First-principles data

Calculations on Fe3HfNbRh (space group R3m) (element: Fe, hole: whole) with r2SCAN, with a whole hole (remark: may be 1 to 2 eV off in a magnet with no gap) yield a first-inflection energy of the iron K absorption edge with a full 1s core hole of 7117.5 eV, an energy of the first absorption maximum at the iron K edge in the full-core-hole (FCH) approximation of 7130.2 eV and an energy of the strongest Fe K-edge peak (full core hole) of 7130.2 eV.